First-principles data

When W(CO)6 adsorbed on the W(110)(2×1)-O surface with O in threefold hollows at 1/2 ML (coverage 0.88 per nm², intact) is calculated with rev-vdW-DF2 (remark: at best metastable, as a reacted form is lower in r2SCAN+rVV10), the closest bonding distance of adsorbate C to surface W is 2.17 Å.